According to r2SCAN+rVV10, the reaction In-O + H2S → In-SH + H-O of one molecule with one In-O bond in glassy InGaZnO4 (representative In–O bond of 2.19 Å, attacked In 6-coordinated by O, leaving O bonded to 4 In at 108°, 112° and 139° to the bond, product state) (remark: a learned potential made the glass; other bonds change too; the attacked bond doesn't fully break) has an attacked-In Bader charge of 1.93 e, a leaving O Bader charge of -1.27 e, a q_Bader(S of the molecule) of -0.52 e and a transferred-H Bader charge of 0.54 e.
At the r2SCAN+rVV10 level, the reaction In-O + NH3 → In-NH2 + H-O of one molecule with one In-O bond in glassy In2O3 (at one 2.15 Å bond picked for a low product, with the attacked In bonded to 6 O, and the leaving O to 4 In at angles of 95°, 103° and 124° to the bond, with the molecule beside it, before it reacts) (remark: a learned potential made the glass) shows an attacked-In Bader charge of 1.94 e, a leaving O Bader charge of -1.25 e, a q_Bader(N of the molecule) of -1.41 e and a transferred-H Bader charge of 0.46 e.